DFT results

1. tetragonal V5W2Cr in #139: r2SCAN meta-GGA formation enthalpy 0.00 eV atom⁻¹
2. triclinic PuBr3F in #1: r2SCAN+rVV10 formation enthalpy -2.06 eV atom⁻¹
3. Y3Ir2PdAl3 in P-62m: r2SCAN meta-GGA formation enthalpy -0.93 eV atom⁻¹
4. monoclinic TiAsSe4 in #12: r2SCAN+rVV10 formation enthalpy -0.64 eV atom⁻¹